1. clean Mo(110) surface, reaction C5H13O2Si* → C3H7* + C2H6O2Si* at a full inhibitor layer of trimethoxy(propyl)silane (bound by Si(nPr)(OMe)3 → SiC5H13O2* + CH2O* + ½ H2; 2.0 per nm²), A = 1.54 nm² per cell: transition-state theory on rev-vdW-DF2//r²SCAN+rVV10 (remark: r2SCAN+rVV10 missed its lab check on layers' densities and losses; a higher saddle may lie on the way; other bonds change too; the products may lie far above their lowest places) log10 of the rate constant of the reverse reaction in s⁻¹ at 250 °C 8.1
2. clean W(110) surface, reaction HfCp2Cl2 → Hf(C5H5)2Cl* + Cl* (HfCp2Cl2 = dichlorobis(cyclopentadienyl)hafnium) at a full inhibitor layer of acetic acid (bound by AcOH → C2H3O2* + ½ H2; 7.4 per nm²), less one molecule per cell,, 10 Pa gas pressure, 1.48 nm² cell: transition-state theory on r²SCAN+rVV10 (remark: not checked against measurements; a product has no bond to the surface, and might desorb; from a constrained structure, not a true saddle; the inhibitors move aside, over an unknown barrier; with estimated vibrations) log10 of the rate constant of the reverse reaction in s⁻¹ at 250 °C 2.5
3. amorphous HfO₂ surface with 6.7 OH groups per nm² following the reaction MoOCl₄ → MoOCl₃* + Cl*, reaction MoOCl3* + H2 → MoHOCl2* + HCl, 10 Pa gas pressure, 1.19 nm² cell: transition-state theory on optB88-vdW//r²SCAN+rVV10 (remark: not checked against measurements; a lower path may exist; one patch of a glass that a learned potential made; other bonds change too; the precursor's own reaction is doubtful; the reference surface relaxed to a lower form) log10 of the rate constant of the reverse reaction in s⁻¹ at 250 °C 7.5
4. clean Cu(111) surface, reaction HfCl4 → HfCl3* + Cl* at a full inhibitor layer of acetylacetone (enol) (bound by Hacac → C5H7O2* + ½ H2; 2.7 per nm²), less one molecule per cell,, 10 Pa gas pressure, 1.48 nm² cell: transition-state theory on rev-vdW-DF2//r²SCAN+rVV10 (remark: not checked against measurements; with estimated vibrations) log10 of the rate constant of the reverse reaction in s⁻¹ at 250 °C 11.4
5. amorphous SiO₂ surface with an OH density of 4.1 nm⁻², reaction O-H* + CoCp2 → O-Co(C5H5)* + CpH (CoCp2 = bis(cyclopentadienyl)cobalt) at a full inhibitor layer of (dimethylamino)trimethylsilane (bound by SiMe3(NMe2) + H* → SiC3H9* + C2H7N; 2.8 per nm²), 10 Pa gas pressure, 1.45 nm² cell: transition-state theory on r²SCAN+rVV10 (remark: not checked against measurements; a higher saddle may lie on the way; a spectator ligand has slipped on or left its metal; from a constrained structure, not a true saddle; one patch of a glass that a learned potential made; the slab has a lower form; with estimated vibrations) log10 of the rate constant of the reverse reaction in s⁻¹ at 250 °C 11.7
6. clean C54-TiSi₂(001) surface, reaction [C6H6N]* + MoCl5 → Cl* + [C6H6N]MoCl4 at a full inhibitor layer of aniline (bound by aniline → C6H6N* + H*; 4.5 per nm²), 10 Pa gas pressure, 1.57 nm² cell: transition-state theory on rev-vdW-DF2//r²SCAN+rVV10 (remark: not checked against measurements; from a constrained structure, not a true saddle; the slab has a lower form; with estimated vibrations) log10 of the rate constant of the reverse reaction in s⁻¹ at 400 °C 11.8, log10 γ (γ = reaction probability per collision) at 400 °C -15.0
7. TiN(100) (clean surface), reaction [CH3O]* + Ru(PhEt)(Et-chd) → [CH3O]Ru(PhEt)* + Et-chd (Ru(PhEt)(Et-chd) = (1-ethyl-1,4-cyclohexadiene)(ethylbenzene)ruthenium) at a full inhibitor layer of trimethoxy(propyl)silane (bound by Si(nPr)(OMe)3 → SiC5H13O2* + CH3O*; 1.7 per nm²), 10 Pa gas pressure, 1.78 nm² cell: transition-state theory on rev-vdW-DF2//r²SCAN+rVV10 (remark: not checked against measurements; a spectator ligand has slipped on or left its metal; from a constrained structure, not a true saddle; with estimated vibrations) log10 of the rate constant of the reverse reaction in s⁻¹ at 250 °C -4.4, log10 γ (γ = reaction probability per collision) at 250 °C -24.8
8. amorphous Si₃N₄ film surface with NH₂ and NH site densities of 4.3 and 4.3 nm⁻², respectively, reaction [C4H10N]H* + RuO4 → [C4H10N]ORuO2(OH)* at a full inhibitor layer of butylamine (bound by BuNH2 → C4H11N*; 1.7 per nm²), 10 Pa gas pressure, 1.16 nm² cell: transition-state theory on r²SCAN+rVV10 (remark: not checked against measurements; its edge-sharing tetrahedra may be unusually reactive; one patch of a glass that a learned potential made; the slab has a lower form; with estimated vibrations) log10 of the rate constant of the reverse reaction in s⁻¹ at 250 °C -6.4, log10 γ (γ = reaction probability per collision) at 250 °C -1.0
9. clean Ru(0001) surface, reaction [C2H5O]* + MoO2Cl2 → Cl* + [C2H5O]MoO2Cl at a full inhibitor layer of ethanol (bound by EtOH → C2H5O* + ½ H2; 5.7 per nm²), 10 Pa gas pressure, 1.57 nm² cell: transition-state theory on rev-vdW-DF2//r²SCAN+rVV10 (remark: not checked against measurements; a higher saddle may lie on the way; a lower path may exist; from a constrained structure, not a true saddle; the top may be a constrained point on the way into the layer; with estimated vibrations) log10 of the rate constant of the reverse reaction in s⁻¹ at 400 °C 5.8, log10 γ (γ = reaction probability per collision) at 400 °C -5.6
10. amorphous Al2O3 with 7.2 OH per nm², reaction C6H5S* + H2 → PhSH + H* at a full inhibitor layer of benzenethiol (bound by PhSH + OH* → C6H5S* + H2O; 2.7 per nm²), 1.11 nm² cell, gas at 10 Pa: transition-state theory on rev-vdW-DF2//r²SCAN+rVV10 (remark: r2SCAN+rVV10 missed its lab check on layers' densities and losses; a higher saddle may lie on the way; one patch of a glass that a learned potential made; the reference surface relaxed to a lower form; the slab has a lower form) log10 of the rate constant of the reverse reaction in s⁻¹ at 250 °C 8.7, log10 γ (γ = reaction probability per collision) at 250 °C -15.7